Calculated properties

formula; symmetry; system; functional; remark; electron affinity [eV]; measured
scheelite-type CsTcO4; I41/a; (100) surface, 9.0 Å film; HSE06; -; 3.70; -
(0 1 0) Ta2VO6 surface; C2/m; 5.6 Å thick layer; PBEsol; -; 2.80; -
(1 1 0) gallium vanadate surface; Cmcm; 4.6 Å thick layer; r²SCAN; -; 6.07; -
(11-20) CsZnAs surface; P-6m2; 10.6 Å thick layer; HISS+SOC; -; 1.91; -
MnIrCl6; C2; freestanding sheet, layer number N = 1; rev-vdW-DF2; -; 6.17; -
WMo2SSe5; Cm; freestanding sheet, N = 2 layers; TASK; doubtful; 3.96; -
(1 0 0) YAuO surface; P4/nmm; 9.5 Å thick layer; HSE06; -; 3.37; -
VSnS4; P2/c; freestanding sheet, N = 2 layers; HSE06+D3(BJ); -; 5.87; -
(0 1 0) PbCd2Se3 surface; C2/c; 12.3 Å thick layer; HSE06; -; 3.81; -
Li3UO4; I4/mmm; (100) surface, 8.9 Å film; HSE06; -; 1.43; -
(1 0 0) MgZn2O3 surface; Pmn21; 9.7 Å thick layer; PBEsol; -; 4.04; -
PbZrF6; -; (110) film, about 9 Å thick, with Br for the outermost F; HSE03; -; 3.40; -
(1 0 0) Cd2ZnS3 surface; Pmn21; 8.0 Å thick layer; PBEsol; -; 4.18; -
GaAlSeS; P-3m1; sheet, 4 layers; LDA; -; 4.69; -
RbLi2InCl6; R-3; (11-20) surface, 6.4 Å film; vdW-DF-C09; -; 3.79; -
InAl2NAs2; P3m1; (11-20) surface, 9.6 Å film; HSE06; -; 4.32; -
FeP4; -; (110) film, about 9 Å thick; LDA; -; 5.03; -
(0001) Li2ZnSi surface; P63/mmc; 4.1 Å thick layer; HSE06; -; 1.70; -
CdInAsS; R3m; (11-20) surface, 12.7 Å film; LDA; -; 4.66; -
(1 0 0) SrGaAlS4 surface; P4/nbm; 11.0 Å thick layer; LAK; -; 3.21; -
MgCd3Zn2S6; P31m; (10-10) surface, 17.9 Å film; PBEsol; -; 4.20; -
GaAlBi2; I-42d; (110) surface, 9.0 Å film; r²SCAN; -; 3.75; -
CdS; R3m; (11-20) surface, 4.1 Å film; r²SCAN; -; 3.67; CdS (P63mc): electron affinity 4.5 eV (approximate value)
Mg2NiBr6; C2/m; freestanding sheet, layer number N = 1; HSE03; -; 4.18; -
scandium oxyiodide; -; freestanding sheet; PBEsol; -; 3.74; -
ScSb3Se4Te2; Cm; sheet, 2 layers; LDA; doubtful; 5.80; -
(0 1 0) TlHfS2F surface; P21/m; 7.3 Å thick layer; r2SCAN+SOC; -; 3.51; -
(0 1 0) LaTaN2O surface; Pbcm; 5.6 Å thick layer; TM; -; 2.23; -
(0 0 1) barium titanate surface; C2/c; 5.9 Å thick layer; HISS; -; 1.39; BaTiO3 (P4mm): electron affinity 3.82 eV
(1 0 0) ordered Ga0.5Al0.5As0.5Sb0.5 surface; Pmm2; 10.5 Å thick layer; mTASK; -; 3.64; -
titanium dibromide; -; freestanding sheet; LDA; -; 4.27; -
(1 1 0) AlBiS2 surface; P2/c; 9.6 Å thick layer; PBEsol; -; 4.87; -